{"compound": "MnTe (manganese telluride)", "space_group": "P63/mmc", "system": "(0001)-plane biaxial strain: +1%", "method": "HSE06 hybrid DFT", "largest atomic spin magnetic moment [μ_B]": 4.325, "lab value": "unstrained MnTe (NiAs type, P63/mmc): ordered moment 5 μB (for Mn)"}
{"compound": "Al4 Co3 Cu1", "space_group": "P3m1", "method": "MS-B86bl", "near-Fermi-level density of states (DOS, window half-width ≈ 0.2 eV) [states/eV per atom]": 0.466, "spin polarization near the Fermi level [%]": -21.45, "largest atomic spin magnetic moment [μ_B]": 1.695}
{"compound": "SrCuO2", "space_group": "Cmcm", "system": "at 15 GPa", "method": "DFT (PBEsol)", "V/N [Å3/atom]": 12}
{"compound": "ordered Pd4Te0.5Se0.5", "space_group": "C2", "system": "(001)-plane biaxial strain: +1%", "method": "DFT (PBEsol)", "near-Fermi-level density of states (DOS, window half-width ≈ 0.2 eV) [states/eV per atom]": 0.688, "energy difference ΔE with respect to the unstrained lattice [meV atom⁻¹]": 1.028, "mean in-plane normal stress in the tension-positive convention [GPa]": 1.050}
{"compound": "Ag2 Cu1 Ni5 Ru4", "space_group": "Cm", "system": "Cm configuration, 44% heteroatomic pairs", "method": "HSE06 hybrid DFT", "remark": "doubtful: it includes the strain energy of another functional's geometry", "ΔE_f [eV atom⁻¹]": 0.3}
{"compound": "USbAsO6", "system": "sheet, +2% biaxial strain in its plane", "method": "MGGAC", "remark": "doubtful", "conduction band minimum below the vacuum level [eV]": 4.9}
{"compound": "K3 Mg1 O12 Sb3 Zn2", "space_group": "C2", "method": "TASK", "calculated lowest direct bandgap [eV]": 3.723}
{"compound": "antifluorite potassium hexachlororhenate", "space_group": "Fm-3m", "method": "evGW@r2SCAN", "remark": "not the ground state", "onset of the high-absorption region (α ≥ 10/μm) [eV]": 6.302, "R at 589 nm [%]": 7.171, "optical constant n at 589 nm": 1.732, "extinction coefficient at 589 nm": 0.000, "optical constant n at 193 nm": 2.560, "extinction coefficient at 193 nm": 0.398}
{"compound": "ZrNiGa", "space_group": "P-62m", "method": "DFT (PBEsol)", "ΔE_f [eV atom⁻¹]": -0.7}
{"compound": "ZrPt2S4Se2", "space_group": "P3m1", "method": "DFT-LDA", "remark": "doubtful: the gap is so narrow that the bands may be inverted", "m_h* (harmonic average over directions) [m_0]": 1.046}
{"compound": "Hf1 O6 Ta1 V2", "space_group": "R3", "method": "r2SCAN meta-GGA", "V/N [Å3/atom]": 11}
{"compound": "Al1 N4 Sc1 Y2", "space_group": "Pmm2", "method": "r2SCAN meta-GGA", "V/N [Å3/atom]": 12}